First-principles data

| crystal | system | method | remark | result |
|---|---|---|---|---|
| amorphous Ga2O3 | Ga atom (bonded to 5 O at 1.89 to 2.16 Å), defect-free, quenched sample 5 | DFT-r2SCAN | such values missed their lab check; a learned potential made the glass | ⁷¹Ga NMR quadrupolar coupling parameter C_Q 8.3 MHz; electric field gradient asymmetry parameter 0.60 |
| (-111) face of β-ZrF4 | reaction Zr* + 4 F* + 3 C2H6(g) → Zr vacancy + ZrF(C2H5)3(g) + 3 HF(g) at a top Zr atom (originally bonded to 6 F), 1.80 nm² slab cell | RPBE//r2SCAN+rVV10 | r2SCAN+rVV10 missed its lab check on which materials etch | energy change of the overall reaction per etched atom 8.20 eV |